1. reaction Ru(EtCp)2(g) + 5/6 [AlH(CH3)2]3(g) → RuAl(s) + 3/2 AlH2(CH3)(g) + 2 cyclo[C(CHCH3)CHCHCHCH](g) + 7/4 C2H4(g) + 5/2 H2(g): r²SCAN+rVV10//rev-vdW-DF2 (remark: this method missed its lab check, putting depositions too far uphill) electronic reaction energy 6.17 eV, reaction free energy with each gas at 1 bar (200 °C) 1.37 eV, reaction free energy with each gas at 1 bar (300 °C) 0.54 eV, reaction free energy with each gas at 1 bar (400 °C) -0.30 eV